Within hybrid DFT (HSE06), a Si dangling bond (backed by three O) near the interface of nitrided SiO2 on Si0.75Ge0.25(110) strained to Si (6.1 Å into the amorphous SiO2 from interface 1) (remark: one site in one model) is found to have a net spin moment, q = -1 of 0.00 μ_B, a d(Si–O), shortest bond of the Si atom, q = -1 of 1.717 Å and an intrinsic atomic orbital charge, Si atom, q = -1 of 0.84 e.

an O vacancy with 2 N in place of 2 O beside it near the interface of amorphous SiO2 on amorphous InGaZnO4 (model 2) (3.2 Å into the amorphous InGaZnO4 from interface 1) was studied in hybrid DFT (HSE06) (remark: one site in one model), where its net spin moment, q = 0 equals 0.00 μ_B.

Within hybrid DFT (HSE06), Au on Pd's site in free-standing monolayer PdS2 (pentagonal) (remark: such sites, shapes and spins missed their lab check) is found to have a M$_{tot}$ (spin only, q = -1) of 0.0 μ_B, a d(Au–S) to the nearest neighbour at q = -1 of 2.32 Å and a Bader (QTAIM) charge of the Au atom, q = -1 of 0.21 e.

Within hybrid DFT (HSE06), a missing O atom near the interface of SiO$_{2}$ with 4H-SiC(11$\bar{2}$0) (0.6 Å into the amorphous SiO2 from interface 1, at a site bonded to 2 Si) (remark: one site in one model) is found to have a net spin moment, q = +1 of 1 μ_B, a shortest Si-Si distance across the vacancy in charge state +1 of 2.73 Å and a maximum on-site spin moment from Hirshfeld partitioning, on Si, charge state +1 of 0.22 μ_B.

A Si dangling bond (backed by three Si, a model of the Pb1 centre) near the interface of nitrided SiO2 on Si(001) (0.6 Å into the Si from interface 2) was studied in hybrid DFT (HSE06) (remark: one site in one model), where its net spin moment, q = 0 equals 1 μ_B, its d(Si–Si), shortest bond of the Si atom, q = 0 equals 2.314 Å, its intrinsic atomic orbital charge, Si atom, q = 0 equals -0.10 e and its maximum on-site spin moment from Hirshfeld partitioning, on Si, charge state 0 equals 0.61 μ_B.

near-interface oxygen vacancy in a-Al$_{2}$O$_{3}$/a-InGaZn$_{4}$O$_{7}$ (3.0 Å into the amorphous Al2O3 from interface 2, at a site bonded to 3 Al) was studied in hybrid DFT (HSE06) (remark: one site in one model), where its net spin moment, q = +2 equals 0.00 μ_B and its shortest Al-Al distance across the vacancy in charge state +2 equals 3.35 Å.

an O vacancy with added NH near the interface of amorphous HfO2 on amorphous In2O3 (0.6 Å into the amorphous In2O3 from interface 1) was studied in hybrid DFT (HSE06) (remark: one site in one model), where its net spin moment, q = +1 equals 1 μ_B and its maximum on-site spin moment from Hirshfeld partitioning, on O, charge state +1 equals 0.63 μ_B.

N on S's site in free-standing monolayer WSSe (Janus 2H) was studied in hybrid DFT (HSE06) (remark: such sites, shapes and spins missed their lab check), where its M$_{tot}$ (spin only, q = -1) equals 0.0 μ_B, its d(N–W) to the nearest neighbour at q = -1 equals 2.01 Å and its Bader (QTAIM) charge of the N atom, q = -1 equals -1.32 e.

Within hybrid DFT (HSE06), oxygen-vacancy–sulfur complex near the interface of an amorphous Al$_{2}$O$_{3}$ film on amorphous In$_{3}$GaZn$_{2}$O$_{8}$ (0.4 Å into the amorphous Al2O3 from interface 1) (remark: one site in one model) is found to have a net spin moment, q = +1 of 1 μ_B, a d(S–Al), shortest bond of the S atom, q = +1 of 2.404 Å, an intrinsic atomic orbital charge, S atom, q = +1 of -0.14 e and a maximum on-site spin moment from Hirshfeld partitioning, on S, charge state +1 of 0.64 μ_B.

Within hybrid DFT (HSE06), Co substituting for Mo in free-standing monolayer 2H-MoSe$_{2}$ (remark: such sites, shapes and spins missed their lab check) is found to have a M$_{tot}$ (spin only, q = +2) of 1 μ_B, a d(Co–Se) to the nearest neighbour at q = +2 of 2.37 Å, a Bader (QTAIM) charge of the Co atom, q = +2 of 0.44 e, a d(Co–Se) to the nearest neighbour at q = +1 of 2.40 Å, a Bader (QTAIM) charge of the Co atom, q = +1 of 0.53 e and a d(Co–Se) to the nearest neighbour at q = 0 of 2.43 Å.

an O vacancy near the interface of Al2O3 on 4H-SiC(0001) (4.3 Å into the amorphous Al2O3 from interface 2, the C face, (000-1), of 4H-SiC against Al2O3, at a site bonded to 3 Al) was studied in hybrid DFT (HSE06) (remark: one site in one model), where its net spin moment, q = +2 equals 0.00 μ_B and its shortest Al-Al distance across the vacancy in charge state +2 equals 3.26 Å.

an N vacancy near the interface of Si3N4 on Si(001) (3.2 Å into the amorphous Si3N4 from interface 1, at a site bonded to 3 Si) was studied in hybrid DFT (HSE06) (remark: one site in one model; the defect moves or rebonds away from this site), where its net spin moment, q = -1 equals 0.00 μ_B and its shortest Si-Si distance across the vacancy in charge state -1 equals 2.26 Å.